Computed values

[Ni(C3H2O4)2(H2O)2]²⁻ in aqueous solution, octahedral, triplet, ligand bound by 4 carboxyl O; ligand, in any protonation state: malonate
functional: ωB97M-V/SMD//B3LYP-D4 with no outer waters
WBI of the Ni–O bond to the ligand's carboxyl group: 0.19
Ni–OH2 Wiberg bond index: 0.13